DFT results

Compound	Symmetry	Theory	Bulk modulus B [GPa]
LaZnRhGe2	I-4m2	PBEsol	113